{"formula": "Si DB with Si_2O backbonding near the HfO2/Si(001) interface", "case": "0.4 Å into the Si from interface 1, the upper (001) face of Si against HfO2, total charge 0, reaction: Si-H + HF → Si-F + H2", "xc": "r2SCAN+rVV10 + transition-state theory with a kT/h prefactor", "remark": "one path at one site in one model; not checked against measurements", "log10(kf/s⁻¹) with zero-point energy correction at 125 °C": 6.2, "log10(kf/s⁻¹) with zero-point energy correction at 400 °C": 9.2, "log10 k_−1 (k_−1 in s⁻¹, reverse step, ZPE-corrected) at 125 °C": -8.2, "log10 k_−1 (k_−1 in s⁻¹, reverse step, ZPE-corrected) at 400 °C": 0.7}
{"formula": "SiO2 on fully strained Si0.75Ge0.25(110) (a∥ = a_Si)", "case": "Si dangling bond (backed by three Si, a centre of the Pb family) near the interface, 0.9 Å into the Si0.75Ge0.25 from interface 1, total charge -1, reaction: Si-H + H in a bond of the channel → bare Si + H2", "xc": "HSE06 + transition-state theory with a kT/h prefactor", "remark": "one path at one site in one model; the bonds that change differ from those named; this method missed its lab check", "log10(kf/s⁻¹) with zero-point energy correction at 125 °C": 4.8, "log10(kf/s⁻¹) with zero-point energy correction at 400 °C": 8.4, "log10 k_−1 (k_−1 in s⁻¹, reverse step, ZPE-corrected) at 125 °C": 2.1, "log10 k_−1 (k_−1 in s⁻¹, reverse step, ZPE-corrected) at 400 °C": 6.8}